First-principles data

[DFT-HSE06] CeAm2O4 (Pbam): theoretical least direct gap = 0.59 eV
[r2SCAN+rVV10] OsBr3Cl2 (P-1): theoretical least direct gap = 0.71 eV, theoretical band gap with spin-orbit coupling = 0.56 eV
[DFT-HSE06] K3Ag3As2 (R-3m): theoretical least direct gap = 1.64 eV, theoretical band gap with spin-orbit coupling = 1.57 eV
[DFT-HSE06] Na2Ca3HfO6 (C2/m): theoretical least direct gap = 5.91 eV, theoretical band gap with spin-orbit coupling = 5.64 eV, theoretical least direct gap with spin-orbit coupling = 5.90 eV